DFT results

amorphous InGaZnO4 (cooled at 270 K/ps), O atom (neighbours Ga at 1.81 Å (which has 4 O), In at 2.07 Å (6 O), In at 2.26 Å (6 O)), defect-free, quenched sample 1, 1 eV broadening, energy scale calibrated to ZnO's measured peak | LAK with a full core hole on r2SCAN geometries (remark: such values missed their lab check; a learned potential made the glass) | O K-edge onset energy (σ = 0.25 Mb) 531.48 eV | center of mass of the O K-edge XAS spectrum between 528 and 548 eV 538.40 eV | O K-edge XANES peak energy (peak 1 of 2) 533.1 eV | position of the 2nd of 2 oxygen K-edge absorption peaks 536.9 eV
F at the W Σ3 (112) symmetric tilt GB with [1$\bar{1}$0] tilt axis (bcc), one solute per 0.74 nm² of GB, occupying the most loosely packed W site | r²SCAN (remark: this method missed its lab check) | impurity segregation energy with respect to the substitutional position in bulk W (negative = attractive) -0.22 eV
CuAu-I ordered InGaAs$_2$, As-on-In antisite, ordered alloy, ground-state structure in each charge state | HSE06 (remark: not checked against measurements) | relaxation volume at charge +1, Fermi level at the top of the valence band -1.5 Å^3 | relaxation volume in charge state +1 with the Fermi level at the conduction band minimum 15.1 Å^3 | dE_f/dε_∥ ((001) biaxial strain, tension positive, charge state +1, E$_F$ = E$_{VBM}$) -28 meV/% | uniaxial-stress strain coefficient of the formation energy along [100], indexed in the tetragonal cell, tensile strain positive, q = +1, Fermi energy at the valence-band edge -14 meV/%
4-formula-unit SrTiO$_3$ perovskite supercell with 1 Zr substituted for Ti, (001) film coherently strained to SrRuO$_3$, space group P4 | r2SCAN+rVV10 (remark: not checked against measurements; functionals give different space groups; for one orientation of the dopants) | ECN of Zr 6 | maximum atomic displacement of Zr relative to its ideal position 0.03 Å | mean distance between titanium and its coordinating neighbours 1.946 Å | min. Ti bond length 1.849 Å | ECN of Ti 5.7 | maximum atomic displacement of Ti relative to its ideal position 0.14 Å
Si–N bond cleavage in the silicon oxynitride cluster model Si(OSiH$_3$)$_3$-NHSiH$_3$ by F⁻ in aqueous solution, 3 additional explicit water molecules, 1 M etchant, associative mechanism | ωB97M-V/SMD//B3LYP-D4 (remark: this method missed its lab check) | electronic energy ΔE of the prereaction complex referenced to the free reactants -39.8 kJ mol⁻¹ | electronic energy ΔE of transition state 1 (hydrogen transfer and Si–O bond formation) referenced to the free reactants -7.5 kJ mol⁻¹ | ΔE$_{elec}$ of the first intermediate (adduct) vs. separated reactants -20.9 kJ mol⁻¹ | ΔE(TS2, 2 H transfers) relative to separated reactants 3.1 kJ mol⁻¹ | E$_{elec}$ rel. to isolated reactants (2nd intermediate, adduct) -58.5 kJ mol⁻¹ | electronic energy change from the separated reactants to the third transition state, in which a new Si–F bond is formed -21.8 kJ mol⁻¹
beta-Si$_3$N$_4$, substitutional Rh impurity at the Si site, M$_{tot}$ = 1 μ_B at q = -4, M$_{tot}$ = 0 μ_B at q = -5 | HSE06 (remark: an unsure charge correction; such barriers missed their lab check, and real ones can be far lower) | classical electron trapping barrier from configuration-coordinate potential energy curves, defect charge -4 before capture 0.16 eV | Marcus barrier for electron capture in charge state -4 0.15 eV
gas-phase reaction Mn(CO)4 → Mn(CO)3 + CO | ωB97M-V//PBE0-D3(BJ) (remark: this method missed its lab check; the functionals disagree widely; a ground state's spin is unsure) | bond-breaking enthalpy at 298 K 103.0 kJ mol⁻¹ | reaction free energy at 298 K and 1 bar 50 kJ mol⁻¹ | reaction free energy at 500 K and 1 bar 13 kJ mol⁻¹ | reaction free energy at 700 K and 1 bar -24 kJ mol⁻¹
unsupported (110) nanosheet comprising 8 cationic layers of orthorhombic Pca21-ZrO$_2$, polar axis ∥ c, adsorbate-free | r2SCAN+rVV10 (remark: not checked against measurements) | surface stress f along the 5.08 Å cell axis (f > 0 for tension) -2.30 N/m | surface stress σ$_s$ perpendicular to the 5.08 Å cell vector (negative if compressive) 0.77 N/m | magnitude of the shear component of the surface stress along the 5.08 Å axis 0.02 N/m
EI fragmentation Pt(PF$_3$)$_2$ + e⁻ → [PF$_3$]⁺ + Pt(PF$_3$) + 2e⁻ (gas phase) | PBE0-D3(BJ)//ωB97X-D3(BJ) (remark: not checked against measurements) | thermodynamic threshold (T = 0 K) 13.15 eV
w-AlN, As in an interstitial position, -1 charge state, excluding phonon scattering by free carriers, isotropic average | r2SCAN + T-matrix and Boltzmann transport (remark: this method missed its lab check on dopants that give free carriers; the defect's scattering is probably a little low; rough, as an atom is too loosely held to be harmonic) | phononic thermal conductivity at room temperature with 1 × 10¹⁷ defects per cubic centimeter 339 W m-1 K-1 | phonon thermal conductivity at room temperature and a defect density of 1 × 10¹⁸ cm⁻³ 308 W m-1 K-1 | lattice thermal conductivity (LTC) with 1 × 10^19 defects/cm^3 at room temperature 204 W m-1 K-1 | κ$_L$ at room temperature with 1 × 10²⁰ defects/cm³ 68.8 W m-1 K-1
B1 LaBi, DFT-r2SCAN optimised crystal structure | LAK + Boltzmann transport with a constant mean free path (remark: the same calculation in r2SCAN missed its lab check; without dispersion, so weakly bound layers or chains may lie too far apart; its Fermi surface is small, so slight doping could change this greatly; the mean Hall coefficient's sign depends on the scattering that is assumed) | ordinary Hall coefficient for ω$_{cτ}$ ≪ 1 at 295 K (R$_H$ < 0 for electrons) -35.9 ×10⁻¹⁰ m³/C
amorphous HfO2 with 6.7 OH per nm², reaction O-[C4H12NSi]* + Hf(NMe2)4 → O-Hf(NMe2)3* + [C4H12NSi]NMe2 (Hf(NMe2)4 = tetrakis(dimethylamido)hafnium) at a full inhibitor layer of bis(dimethylamino)dimethylsilane (bound by SiMe2(NMe2)2 + H* → SiC4H12N* + C2H7N; 1.7 per nm²), 1.19 nm² cell, gas at 10 Pa | transition-state theory on r2SCAN+rVV10 (remark: not checked against measurements; a higher saddle may lie on the way; an unconfirmed saddle; one patch of a glass that a learned potential made; other bonds change too; with estimated vibrations) | log10 of the attempt frequency for reaction from the adsorbed state in s⁻¹ at 250 °C 7.5 | log10 k$_{fwd}$ (k$_{fwd}$ in s⁻¹, adsorbed reactant) at 250 °C -10.6
an O vacancy near the interface of amorphous HfO2 on amorphous InGaZn4O7, 0.6 Å into the amorphous InGaZn4O7 from interface 1, total charge 0, reaction: the O vacancy + H2 → 2 H on its cations | RPBE (remark: one path at one site in one model; the H2 is bound to the site; the reactants have a lower arrangement; not checked against measurements) | ΔE‡ (forward) 0.05 eV
an O vacancy with added 2 H near the interface of amorphous Al2O3 on bixbyite In2O3(001), 1.2 Å into the amorphous Al2O3 from interface 1 | r²SCAN (remark: one site in one model; a lower structure may be missing; the passivant doesn't stay bonded at the defect; includes a wider rearrangement of the stack; its depth differs with its charge; not checked against measurements) | binding energy (positive if bound) relative to 2 separate atoms of interstitial H 4.9 Å into the amorphous Al2O3 (Fermi level at the VBM of bixbyite In2O3) 0.05 eV | binding energy (positive if bound) relative to 2 separate atoms of interstitial H 4.9 Å into the amorphous Al2O3 (Fermi level at mid-gap of bixbyite In2O3) 0.05 eV | binding energy (positive if bound) relative to 2 separate atoms of interstitial H 4.9 Å into the amorphous Al2O3 (Fermi level at the CBM of bixbyite In2O3) 0.05 eV
the reaction CNH* → NH* + C* on Sc/Si-terminated ScSi(010) (axes c < a < b) | harmonic transition-state theory on rev-vdW-DF2 (remark: this method missed its lab check on barriers; the program warned about an electronic state) | lg(k$_{fwd}$/s⁻¹) at 200 °C 1.1 | lg(k$_{fwd}$/s⁻¹) at 300 °C 3.2 | lg(k$_{fwd}$/s⁻¹) at 400 °C 4.7 | base-10 logarithm of the per-site reverse rate constant in s⁻¹ at 300 °C and unit coverages 6.5
the gas-phase dissociative electron attachment e⁻ + ZnMe(NEt2) → ZnMe⁻ + NEt2 | r2SCAN-D4//ωB97X-D3(BJ) (remark: not checked against measurements) | thermodynamic threshold (T = 0 K) 2.15 eV